DFT results

We ran PBEsol ΔSCF on r2SCAN+rVV10 geometries on a surface Cu atom (bonded to 8 Cu, and to Mg of the adsorbate; level with the adsorbate-free surface's top heavy atom; one of 4 alike) beside reacted MgCp2 (split into C5H5Mg (on Cu) and C5H5 (on Cu)) on adsorbate-free Cu (100) facet (adsorbed at an areal density of 0.99/nm²) (remark: its lab check passed, but had no case like this; other products may be lower) and found that its binding energy of the Cu 2p3/2 photoemission line (zero at the Fermi level, calibrated using one measured line) is 932.66 eV and its Cu 2p3/2 binding energy shift relative to the substrate peak is -0.15 eV.